Computed values

* bare TiN(100), reaction [C6H6N]* + MoOCl4 → Cl* + [C6H6N]MoOCl3 at a full inhibitor layer of aniline (bound by aniline → C6H6N* + ½ H2; 4.5 per nm²), 1.78 nm² cell, gas at 10 Pa: transition-state theory on r2SCAN+rVV10 (remark: not checked against measurements; each molecule is taken to wait as the bound ion; from a constrained structure, not a true saddle; its electronic state is in doubt; other bonds change too; the adsorbed precursor is ionized, so this holds only at about one per cell; the top may be a constrained point on the way into the layer; with estimated vibrations) Arrhenius activation energy of the reaction from the adsorbed state (400 °C) 1.02 eV, log10 of the prefactor of the reaction from the adsorbed state in s⁻¹ (400 °C) 12.2, log10 of the rate constant of the reaction from the adsorbed state in s⁻¹ (400 °C) 4.5
* amorphous HfO2 with 6.7 OH per nm², reaction O-H* + HfCpCl3 → O-HfCl3* + CpH (HfCpCl3 = trichloro(cyclopentadienyl)hafnium) at a full inhibitor layer of acetylacetone (enol) (bound by Hacac + OH* → C5H7O2* + H2O; 3.3 per nm²), 1.19 nm² cell: r2SCAN+rVV10 (remark: a surface atom is drawn up, over an unknown barrier; an unconfirmed saddle; one patch of a glass that a learned potential made) Bader charge of the reacting O atom at the transition state -1.26 e, Bader charge of the reacting H atom at the transition state 0.39 e, Bader charge of the reacting Hf atom at the transition state 2.46 e, Bader charge of the reacting C atom at the transition state -0.19 e
* clean Ru(0001), reaction C2F3O2* + H2O → CF3COOH + OH* at a full inhibitor layer of CF3COOH (bound by CF3COOH → C2O2F3* + ½ H2; 6.3 per nm²), 10 Pa gas pressure, 1.57 nm² cell: transition-state theory on optB88-vdW//r2SCAN+rVV10 (remark: r2SCAN+rVV10 missed its lab check on layers' densities and losses; the loss may only thin the layer) log10 of the net rate per site in s⁻¹, ignoring competing reactions (150 °C) -1.1, log10 of the net rate per site in s⁻¹, ignoring competing reactions (250 °C) -0.8, log10 of the net rate per site in s⁻¹, ignoring competing reactions (350 °C) -0.6, log10 of the net rate per site in s⁻¹, ignoring competing reactions (450 °C) -0.5
* clean W(110), reaction Al(iBu)3 → Al(iBu)2* + iBu* (Al(iBu)3 = triisobutylaluminium) at a full inhibitor layer of butanethiol (bound by BuSH → C4H9S* + ½ H2; 6.1 per nm²), cell footprint 1.48 nm²: r2SCAN+rVV10 (remark: not checked against measurements; from a constrained structure, not a true saddle) transition-state energy (relative to the separated reactants) 10.76 eV, activation barrier (from the adsorbed state) 11.30 eV, shift of the transition-state energy by the inhibitor (inhibited less uninhibited surface, each at its best site) 13.79 eV